We ran r2SCAN+rVV10 on β-Si3N4(10-10) after exchange of 6.0 N/nm² for F at a F:N ratio of 3:1, starting from the bare surface (in-plane supercell area: 1.32 nm2) (remark: a rebuilt layer, which a real surface needn't reach) and found that its mean Bader charge of lifted surface Si bonded to 1 F from the added atoms, before modification is 3.20 e, its mean q_Bader(Si) after modification, lifted surface Si bonded to 1 added F atoms is 3.26 e, its average length of the intact Si–N back bonds before surface modification (lifted surface Si bonded to 1 added F) is 1.698 Å and its mean interatomic distance r(Si–N) in the modified structure for intact back bonds of outward-displaced surface Si coordinated by 1 added F is 1.728 Å. We ran r2SCAN+rVV10 on the initially bare NiSi(010) surface (Pnma, shortest axis b) at an adsorbed F coverage of 10.6 nm⁻² (in-plane supercell area: 1.13 nm2) (remark: a rebuilt layer, which a real surface needn't reach; the starting surface has a lower form) and found that its pre-modification mean Bader charge of surface Ni that becomes bonded to 1 added F is -0.53 e, its average Bader charge on surface Ni atoms with 1 added F, after surface modification is -0.30 e, its avg. Ni-Si back bond length, surface before modification, intact bonds, surface Ni with 1 added F is 2.257 Å and its average length of the unbroken Ni–Si back bonds after surface modification, for surface Ni atoms with 1 added F attached is 2.245 Å. When bare GaAs(110) following chlorine adsorption, 11.8 × 10¹⁴ cm⁻² Cl added (in-plane supercell area: 1.35 nm2) is calculated with r2SCAN+rVV10 (remark: a rebuilt layer, which a real surface needn't reach), the pre-modification mean Bader charge of surface Ga that becomes bonded to 1 added Cl is 0.73 e, the average Bader charge on surface Ga atoms with 1 added Cl, after surface modification is 0.88 e, the avg. Ga-As back bond length, surface before modification, intact bonds, surface Ga with 1 added Cl is 2.460 Å and the average length of the unbroken Ga–As back bonds after surface modification, for surface Ga atoms with 1 added Cl attached is 2.441 Å. We ran r2SCAN+rVV10 on initially bare Si0.5Ge0.5(100), with buckled dimers (p(2×2)), after adsorbing 3.3 Br per nm² (in-plane supercell area: 1.23 nm2) (remark: one random arrangement of the alloy) and found that its pre-modification mean Bader charge of surface Si that becomes bonded to 1 added Br is 0.03 e, its average Bader charge on surface Si atoms with 1 added Br, after surface modification is 0.72 e, its average length of intact back bonds to Ge and Si before modification, for surface Si that bonds to 1 added Br is 2.382 Å and its ⟨d⟩ after modification (intact back bonds to Ge and Si, surface Si with 1 added Br) is 2.422 Å. We ran r2SCAN+rVV10 on F-adsorbed Si(100) (θ = 10.2 F/nm², clean starting surface: p(2×2), buckled dimers) (in-plane supercell area: 1.18 nm2) (remark: a rebuilt layer, which a real surface needn't reach) and found that its pre-modification mean Bader charge of surface Si that becomes bonded to 1 added F is -0.01 e, its average Bader charge on surface Si atoms with 1 added F, after surface modification is 0.96 e, its dbb(Si–Si), mean over intact back bonds, before modification, surface Si bonded to 1 added F is 2.352 Å and its mean bond distance from surface Si carrying 1 added F to its back-bonded Si neighbours, intact bonds, after modification is 2.367 Å. When the pristine monoclinic HfO2(-111) slab after swapping 1.5 O atoms per nm² for 2 F atoms each (in-plane supercell area: 1.31 nm2) is calculated with r2SCAN+rVV10, the pre-modification mean Bader charge of surface Hf that becomes bonded to 1 added F is 2.69 e, the average Bader charge on surface Hf atoms with 1 added F, after surface modification is 2.75 e, the avg. Hf-O back bond length, surface before modification, intact bonds, surface Hf with 1 added F is 2.158 Å and the average length of the unbroken Hf–O back bonds after surface modification, for surface Hf atoms with 1 added F attached is 2.146 Å. We ran r2SCAN+rVV10 on a rearranged form of fluorinated wurtzite ZnO(10-10), with F, after adsorbing 4.5 HF per nm² (1.34 nm² cell) (remark: a rebuilt layer, which a real surface needn't reach) and found that its pre-modification mean Bader charge of surface Zn that becomes bonded to 1 added F is 1.37 e, its average Bader charge on surface Zn atoms with 1 added F, after surface modification is 1.43 e, its pre-modification mean length of intact back-bonds to F and O at surface Zn sites that receive 1 added F is 1.995 Å and its modified-surface average length of uncleaved back bonds to fluorine and oxygen, for surface zinc bound to 1 of the introduced fluorine atoms is 2.052 Å. When initially bare MgO(100) after substitution of 8.5 O per nm², each by 2 F (in-plane supercell area: 1.41 nm2) is calculated with r2SCAN+rVV10 (remark: a rebuilt layer, which a real surface needn't reach), the mean Bader charge of lifted surface Mg bonded to 4 F from the added atoms, before modification is 1.74 e and the mean q_Bader(Mg) after modification, lifted surface Mg bonded to 4 added F atoms is 1.79 e. We ran r2SCAN+rVV10 on initially bare α-Al2O3(0001), after adsorbing 5.1 HBr per nm² (1.37 nm² cell) and found that its pre-modification mean Bader charge of surface Al that becomes bonded to 1 added Br is 2.55 e, its average Bader charge on surface Al atoms with 1 added Br, after surface modification is 2.54 e, its avg. Al-O back bond length, surface before modification, intact bonds, surface Al with 1 added Br is 1.687 Å and its average length of the unbroken Al–O back bonds after surface modification, for surface Al atoms with 1 added Br attached is 1.785 Å. We ran r2SCAN+rVV10 on bare RuAl(110) following fluorine adsorption, 23.9 × 10¹⁴ cm⁻² F added (in-plane supercell area: 1.00 nm2) (remark: a rebuilt layer, which a real surface needn't reach; r2SCAN+rVV10's magnetism here may be an artefact) and found that its pre-modification mean Bader charge of surface Ru that becomes bonded to 1 added F is -1.83 e, its average Bader charge on surface Ru atoms with 1 added F, after surface modification is -0.07 e, its avg. Ru-Al back bond length, surface before modification, intact bonds, surface Ru with 1 added F is 2.576 Å and its average length of the unbroken Ru–Al back bonds after surface modification, for surface Ru atoms with 1 added F attached is 2.678 Å. When fluorinated bixbyite In2O3(111), with 3.4 bridging F per nm², after replacing 1.1 O per nm² by 2 F each (in-plane supercell area: 1.78 nm2) is calculated with r2SCAN+rVV10, the pre-modification mean Bader charge of surface In that becomes bonded to 1 added F is 1.95 e, the average Bader charge on surface In atoms with 1 added F, after surface modification is 1.99 e, the pre-modification mean length of intact back-bonds to F and O at surface In sites that receive 1 added F is 2.186 Å and the modified-surface average length of uncleaved back bonds to fluorine and oxygen, for surface indium bound to 1 of the introduced fluorine atoms is 2.185 Å. We ran r2SCAN+rVV10 on initially bare amorphous InGaZnO4, after adsorbing 6.0 HBr per nm² (1.16 nm² cell) (remark: a rebuilt layer, which a real surface needn't reach; one patch of a glass that a learned potential made) and found that its pre-modification mean Bader charge of surface O that becomes bonded to 1 added H is -1.25 e, its average Bader charge on surface O atoms with 1 added H, after surface modification is -1.28 e, its mean length of the intact back bonds to Ga, In, Zn before the modification (surface O bonded to 1 H of the added atoms) is 1.881 Å and its mean length of the intact back bonds to Ga, In, Zn after the modification (surface O bonded to 1 H of the added atoms) is 1.959 Å. When Cl/Al(110) with 6.7 Cl atoms nm⁻² adsorbed on the originally clean surface (in-plane supercell area: 0.90 nm2) is calculated with r2SCAN+rVV10, the pre-modification mean Bader charge of surface Al that becomes bonded to 1 added Cl is -0.07 e, the average Bader charge on surface Al atoms with 1 added Cl, after surface modification is 0.48 e, the dbb(Al–Al), mean over intact back bonds, before modification, surface Al bonded to 1 added Cl is 2.789 Å and the mean bond distance from surface Al carrying 1 added Cl to its back-bonded Al neighbours, intact bonds, after modification is 2.785 Å. When initially bare AlN(10-10), after adsorbing 19.4 H per nm² (0.93 nm² cell) is calculated with r2SCAN+rVV10 (remark: a rebuilt layer, which a real surface needn't reach), the mean Bader charge of lifted surface N bonded to 2 H from the added atoms, before modification is -2.42 e, the mean q_Bader(N) after modification, lifted surface N bonded to 2 added H atoms is -1.51 e, the average length of the intact N–Al back bonds before surface modification (lifted surface N bonded to 2 added H) is 1.760 Å and the mean interatomic distance r(N–Al) in the modified structure for intact back bonds of outward-displaced surface N coordinated by 2 added H is 1.874 Å. We ran r2SCAN+rVV10 on initially bare Ir(111), after adsorbing 7.9 F per nm² (0.76 nm² cell) and found that its pre-modification mean Bader charge of surface Ir that becomes bonded to 1 added F is -0.07 e, its average Bader charge on surface Ir atoms with 1 added F, after surface modification is 0.40 e, its dbb(Ir–Ir), mean over intact back bonds, before modification, surface Ir bonded to 1 added F is 2.699 Å and its mean bond distance from surface Ir carrying 1 added F to its back-bonded Ir neighbours, intact bonds, after modification is 2.708 Å. We ran r2SCAN+rVV10 on a reconstruction of the clean β-phase Ga2O3 (010) face, after HCl adsorption (15.3 molecules nm⁻²) (in-plane supercell area: 1.37 nm2) (remark: a rebuilt layer, which a real surface needn't reach) and found that its mean Bader charge of lifted surface O bonded to 3 H from the added atoms, before modification is -1.21 e and its mean q_Bader(O) after modification, lifted surface O bonded to 3 added H atoms is -1.20 e. We ran r2SCAN+rVV10 on fluorinated rutile SnO2(110), with 4.7 terminal F and 4.7 bridging F per nm², after replacing 4.7 O per nm² by 2 F each (1.29 nm² cell) (remark: a rebuilt layer, which a real surface needn't reach; sensitive to the slab's thickness) and found that its pre-modification mean Bader charge of surface Sn that becomes bonded to 1 added F is 2.65 e, its average Bader charge on surface Sn atoms with 1 added F, after surface modification is 2.68 e, its pre-modification mean length of intact back-bonds to F and O at surface Sn sites that receive 1 added F is 2.064 Å and its modified-surface average length of uncleaved back bonds to fluorine and oxygen, for surface tin bound to 1 of the introduced fluorine atoms is 2.053 Å. When bare TiN(100) following chlorine adsorption, 5.6 × 10¹⁴ cm⁻² Cl added (in-plane supercell area: 0.71 nm2) is calculated with r2SCAN+rVV10, the pre-modification mean Bader charge of surface Ti that becomes bonded to 1 added Cl is 1.84 e, the average Bader charge on surface Ti atoms with 1 added Cl, after surface modification is 2.00 e, the avg. Ti-N back bond length, surface before modification, intact bonds, surface Ti with 1 added Cl is 2.092 Å and the average length of the unbroken Ti–N back bonds after surface modification, for surface Ti atoms with 1 added Cl attached is 2.155 Å. When 4H-SiC(0001), with one H on each top Si atom, after adsorbing 6.1 O per nm² (in-plane supercell area: 0.98 nm2) is calculated with r2SCAN+rVV10 (remark: a rebuilt layer, which a real surface needn't reach; on the hexagonally stacked one of this polytype's two terraces; this coverage is unstable against its neighbours, or a lower structure was missed), the pre-modification mean Bader charge of surface Si that becomes bonded to 1 added O is 2.88 e, the average Bader charge on surface Si atoms with 1 added O, after surface modification is 3.04 e, the avg. Si-C back bond length, surface before modification, intact bonds, surface Si with 1 added O is 1.882 Å and the average length of the unbroken Si–C back bonds after surface modification, for surface Si atoms with 1 added O attached is 1.867 Å. When hydroxylated anatase TiO2(001) with 4.7 terminal OH/nm² after adsorption of 3.1 HCl/nm² (in-plane supercell area: 1.28 nm2) is calculated with r2SCAN+rVV10, the pre-modification mean Bader charge of surface Ti that becomes bonded to 1 added Cl is 2.31 e, the average Bader charge on surface Ti atoms with 1 added Cl, after surface modification is 2.33 e, the avg. Ti-O back bond length, surface before modification, intact bonds, surface Ti with 1 added Cl is 1.917 Å and the average length of the unbroken Ti–O back bonds after surface modification, for surface Ti atoms with 1 added Cl attached is 1.958 Å. We ran r2SCAN+rVV10 on Cl/Cu(100) with 3.9 Cl atoms nm⁻² adsorbed on the originally clean surface (in-plane supercell area: 1.01 nm2) and found that its pre-modification mean Bader charge of surface Cu that becomes bonded to 1 added Cl is -0.02 e, its average Bader charge on surface Cu atoms with 1 added Cl, after surface modification is 0.13 e, its dbb(Cu–Cu), mean over intact back bonds, before modification, surface Cu bonded to 1 added Cl is 2.499 Å and its mean bond distance from surface Cu carrying 1 added Cl to its back-bonded Cu neighbours, intact bonds, after modification is 2.509 Å. We ran r2SCAN+rVV10 on initially bare GaN(10-10) after substitution of 2.0 N per nm², each by 3 Cl (in-plane supercell area: 0.99 nm2) and found that its pre-modification mean Bader charge of surface Ga that becomes bonded to 1 added Cl is 1.60 e, its average Bader charge on surface Ga atoms with 1 added Cl, after surface modification is 1.67 e, its avg. Ga-N back bond length, surface before modification, intact bonds, surface Ga with 1 added Cl is 1.906 Å and its average length of the unbroken Ga–N back bonds after surface modification, for surface Ga atoms with 1 added Cl attached is 1.947 Å. We ran r2SCAN+rVV10 on restructured a-SiO2 terminated by free OH after adsorption of 4.1 HCl molecules per nm² (in-plane supercell area: 1.45 nm2) (remark: a rebuilt layer, which a real surface needn't reach; one patch of a glass that a learned potential made) and found that its pre-modification mean Bader charge of surface O that becomes bonded to 1 added H is -1.67 e, its average Bader charge on surface O atoms with 1 added H, after surface modification is -1.41 e, its avg. O-Si back bond length, surface before modification, intact bonds, surface O with 1 added H is 1.630 Å and its average length of the unbroken O–Si back bonds after surface modification, for surface O atoms with 1 added H attached is 1.617 Å. When hydroxylated monoclinic ZrO2 (-111) surface with 4.5 bridging OH/nm², after uptake of 4.5 HF/nm² (in-plane supercell area: 1.33 nm2) is calculated with r2SCAN+rVV10 (remark: a rebuilt layer, which a real surface needn't reach), the pre-modification mean Bader charge of surface Zr that becomes bonded to 1 added F is 2.69 e, the average Bader charge on surface Zr atoms with 1 added F, after surface modification is 2.72 e, the avg. Zr-O back bond length, surface before modification, intact bonds, surface Zr with 1 added F is 2.177 Å and the average length of the unbroken Zr–O back bonds after surface modification, for surface Zr atoms with 1 added F attached is 2.170 Å. We ran r2SCAN+rVV10 on Cl/Mo(110) with 10.7 Cl atoms nm⁻² adsorbed on the originally clean surface (in-plane supercell area: 0.84 nm2) and found that its pre-modification mean Bader charge of surface Mo that becomes bonded to 2 added Cl is -0.07 e, its average Bader charge on surface Mo atoms with 2 added Cl, after surface modification is 0.37 e, its dbb(Mo–Mo), mean over intact back bonds, before modification, surface Mo bonded to 2 added Cl is 2.695 Å and its mean bond distance from surface Mo carrying 2 added Cl to its back-bonded Mo neighbours, intact bonds, after modification is 2.712 Å. When O-adsorbed Ge(100) (θ = 3.1 O/nm², clean starting surface: p(2×2), buckled dimers) (in-plane supercell area: 1.28 nm2) is calculated with r2SCAN+rVV10 (remark: a rebuilt layer, which a real surface needn't reach), the pre-modification mean Bader charge of surface Ge that becomes bonded to 1 added O is 0.02 e, the average Bader charge on surface Ge atoms with 1 added O, after surface modification is 0.64 e, the dbb(Ge–Ge), mean over intact back bonds, before modification, surface Ge bonded to 1 added O is 2.492 Å and the mean bond distance from surface Ge carrying 1 added O to its back-bonded Ge neighbours, intact bonds, after modification is 2.502 Å. When H/Ni(110) with 17.7 H atoms nm⁻² adsorbed on the originally clean surface (in-plane supercell area: 0.68 nm2) is calculated with r2SCAN+rVV10 (remark: its electronic state is in doubt), the pre-modification mean Bader charge of surface Ni that becomes bonded to 1 added H is -0.03 e, the average Bader charge on surface Ni atoms with 1 added H, after surface modification is 0.09 e, the dbb(Ni–Ni), mean over intact back bonds, before modification, surface Ni bonded to 1 added H is 2.443 Å and the mean bond distance from surface Ni carrying 1 added H to its back-bonded Ni neighbours, intact bonds, after modification is 2.456 Å. We ran r2SCAN+rVV10 on bare InP(110) following chlorine adsorption, 4.1 × 10¹⁴ cm⁻² Cl added (in-plane supercell area: 1.47 nm2) (remark: a rebuilt layer, which a real surface needn't reach) and found that its pre-modification mean Bader charge of surface In that becomes bonded to 1 added Cl is 0.90 e, its average Bader charge on surface In atoms with 1 added Cl, after surface modification is 1.10 e, its avg. In-P back bond length, surface before modification, intact bonds, surface In with 1 added Cl is 2.533 Å and its average length of the unbroken In–P back bonds after surface modification, for surface In atoms with 1 added Cl attached is 2.575 Å.